Computed values

Compound & Symmetry & Theory & Result \\
\hline
BaNiUSe3 & Cmcm & r²SCAN+rVV10 & energy above hull 35 meV/atom; cohesive energy 5.11 eV/atom; density 7.39 g/cm³; formation energy with spin-orbit coupling -1.567 eV/atom \\
Ca$_3$CuZn & C2/m, monoclinic & r2SCAN & volume 27.8 Å³/atom \\